Calculated properties

| Compound | Symmetry | System | Functional | Phononic part of the thermal conductivity [W/(m·K)] | Lattice thermal conductivity κ_pure of isotopically pure material [W/(m·K)] | Polycrystalline lattice thermal conductivity (100 nm grain size) [W/(m·K)] | Phonon thermal diffusivity [mm²/s] | Volumetric heat capacity at constant volume [MJ/(m³ K)] | Anharmonic linewidth/frequency (heat-capacity-weighted, %) |
|---|---|---|---|---|---|---|---|---|---|
| Mn1 O6 Sr2 W1 | #14 | 300 K | r²SCAN+U | 2.8 | 2.8 | 2.2 | 1.1 | 2.59 | 3.3 |